Computed values

Formula; Symmetry; Functional; Remark; ΔE_mix vs. P4/mbm NaNbO3 and P4/mbm KNbO3 [meV/atom]
KNaNb2O6; #123; PBEsol; doubtful: the cell and its end members may not have kept one structure; 7.407